According to LAK on r2SCAN geometries, an In atom (bonded to 6 O; 3.83 Å from the defect) at an O vacancy (charge +2; the missing O was bonded to 2 In and 2 Zn; nearest metals Zn at 2.3 Å, In at 2.4 Å, In at 2.4 Å, Zn at 2.7 Å and In at 3.8 Å) in indium zinc oxide (amorphous, 5 In per 1 Zn) (remark: such values missed their lab check, which had only other elements; a learned potential made the glass) has a C_Q (e²qQ/h) of ¹¹⁵In of 182 MHz.
According to r2SCAN, an In atom (bonded to 6 O; 3.00 Å from the defect) at interstitial H (charge +1; as a hydroxyl; nearest metals In at 2.3 Å, In at 2.5 Å, In at 2.8 Å, In at 2.8 Å and In at 2.8 Å) in indium gallium oxide (amorphous, 2 In per 1 Ga) (remark: such values missed their lab check, which had only other elements; a learned potential made the glass) has a C_Q (e²qQ/h) of ¹¹⁵In of 191 MHz and an asymmetry parameter η of the electric field gradient tensor of 0.65.